First-principles data

Crystal & Symmetry & Functional & Mean nearest-neighbor distance dNN(Cs) [Å] \\
\hline
CsRb3Sr2Ca2As4 & Fmm2 & r2SCAN & 3.553 \\